First-principles data

Crystal; Space group; Case; Functional; Remark; Specific surface energy [J/m^2]
barium zinc diphosphate (BaZnP2O7); P-1; (010) facet; r2SCAN+rVV10; -; 0.52
chromium gallium carbide MAX phase(10-12) slab; P63/mmc; -; PBEsol; -; 2.26
tetragonal β-bismuth trioxide(100) slab; -; -; r²SCAN; -; 0.40
Be1 Hg3 Se4(100) slab; P-43m; -; r2SCAN+rVV10; -; 0.30
K6 Mg1 O4(21-30) slab; P63mc; -; r²SCAN; -; 0.36
Sn4(C2O4)(PO4)2; P21/c; (010) surface; r²SCAN; -; 0.31
Ir1 Mn3 Ta2(10-11) slab; R-3m; -; r²SCAN; -; 2.47
Cu2 Pt3 Sr1(10-10) slab; P6/mmm; -; r²SCAN; -; 1.56
sigma-Nb2Pt(001) slab; -; -; r²SCAN; -; 2.50
CeCo4B; P6/mmm; (11-23) surface; r²SCAN; -; 2.11
Bi1 La1 O4(11-2) slab; P21/c; -; r2SCAN+rVV10; -; 0.85
Co1 Ga1 Th1(11-20) slab; P-62m; spin polarisation off; r²SCAN; -; 1.48
Cu1 Sn3 Zr5(11-22) slab; P63/mcm; -; r²SCAN; -; 1.59
Ag1 Ga15 Ge4 Sb8 Te4(110) slab; Cm; -; r2SCAN+rVV10; -; 0.74
In2 Se5(001) slab; C2; -; r2SCAN+rVV10; -; 0.22
Ir1 O6 Y2(10-2) slab; P21/c; -; r²SCAN; -; 0.75
Cr1 O48 Pb16 Zr15(010) slab; P1; -; r²SCAN; may be polar; 0.98
WCo3; P-6m2; (0001) surface; r²SCAN; -; 2.23
Cd1 O5 Zn4(110) slab; Cmc21; -; r²SCAN; -; 1.09
Ag1 C2 La1 O6(11-1) slab; C2/c; -; r²SCAN; -; 0.47
K2CrO4; Pnma; (011) surface, no spin; r2SCAN+rVV10; -; 0.46
P1 Zr3(210) slab; P42/n; -; PBEsol; -; 2.04
Fe4 V1(110) slab; Fmmm; -; r²SCAN; -; 2.72
Ag2 Hg1 S2 Sn1 Te2(10-1) slab; P1; -; r2SCAN+rVV10; -; 0.40
MgCdO2; I-42d; (102) surface; r²SCAN; -; 1.22
Ca2 Ga1 O6 Sb1(10-10) slab; R-3; -; r²SCAN; -; 1.44
Ga2 La1 Mg6(001) slab; P4/mmm; -; r²SCAN; -; 0.82
Bi2 Mg1 O6 Sn1(100) slab; P21/c; -; r²SCAN; -; 0.94
zinc molybdenum oxide (ZnMoO4); P2/c; (010) facet; r²SCAN; -; 0.40
Ga1 Ir2 Sm2(001) slab; Immm; -; r²SCAN; -; 1.12
barium hexagallate (BaGa12O19); P63mc; (10-13) facet; r²SCAN; may be polar; 1.82
tin(IV) hydride (SnH4); C2/c; (20-3) facet; r2SCAN+rVV10; -; 0.09